amorphous InGaZnO4 of low density (5.24 g/cm³), O atom (neighbours Ga at 1.81 Å (which has 4 O), Zn at 1.93 Å (5 O), In at 2.20 Å (4 O); 2.78 Å from the defect) at interstitial H (charge -1; as H on metal; nearest metals In at 1.8 Å, In at 2.8 Å, Ga at 3.0 Å, Zn at 3.2 Å and In at 3.3 Å) / HSE06 on r²SCAN geometries (remark: such values missed their lab check; a learned potential made the glass; usually not the lowest form at this charge; includes a lasting rearrangement of the glass) / ¹⁷O QCC (C_Q): 4.39 MHz / asymmetry parameter of the nuclear quadrupole interaction: 0.77